First-principles data

Within N12-SX, a (10-11) thin film of TaTi2 (t ≈ 9 Å, outermost Ti atoms replaced with Zr) is found to have a work function of 4.22 eV.
Within HSE06, a PdPt4Ru(110) slab (space group P4/mmm) (slab thickness = 5.8 Å) is found to have a work function of 5.42 eV.
Within PBEsol, an AlSc5Zn4(101) slab (space group P4/mmm) (slab thickness = 13.0 Å) is found to have a work function of 3.64 eV.
A (001) film of GeO2 (about 10 Å thick, with Te for the outermost O) was studied in HSE06 (remark: doubtful), where its work function equals 5.60 eV.
Within r2SCAN+SOC, the (001) surface of Ag8Zn2Ga (space group C2/m) (12.2 Å film) is found to have a work function of 4.12 eV.
Within vdW-DF-cx, a neutral Nb vacancy in a sheet of NbSe2I2 (30-atom cell) (remark: doubtful) is found to have a work function of 5.07 eV.
Within rev-vdW-DF2, an Au3Si2Sr(100) slab (space group C2/m) (slab thickness = 21.9 Å) is found to have a work function of 3.95 eV.
Within rVV10, a sheet of NbSiSe (space group P4/nmm) (1 layer) is found to have a work function of 4.69 eV.
an Ag2Cu3Pt(110) slab (space group Pmmm) (slab thickness = 6.6 Å) was studied in rMS-RPBEl, where its work function equals 4.64 eV.
a GeLaNi(11-20) slab (space group P63/mmc) (slab thickness = 6.2 Å) was studied in HISS, where its work function equals 3.46 eV.
a FeRh3Sc4(100) slab (space group I4/mmm) (slab thickness = 6.7 Å) was studied in r²SCAN (remark: doubtful), where its work function equals 4.00 eV.
Within PBEsol, Sb substituting for Te (site 3 of 4) in a sheet of Hf5Se6Te4 (1 in 8) is found to have a work function of 5.10 eV.
Within SOGGA, a (11-20) thin film of AuGaZr (t ≈ 9 Å, outermost Au atoms replaced with Ag) is found to have a work function of 4.38 eV.
a BaCuSr2(11-20) slab (space group R-3m) (slab thickness = 6.5 Å) was studied in r2SCAN+SOC, where its work function equals 2.52 eV.
an IrPdSi2(010) slab (space group P21/m) (slab thickness = 10.5 Å) was studied in optB88-vdW, where its work function equals 4.78 eV.
Within r²SCAN, a Rh3Ru4(0001) slab (space group P63/m) (slab thickness = 10.7 Å) is found to have a work function of 5.14 eV.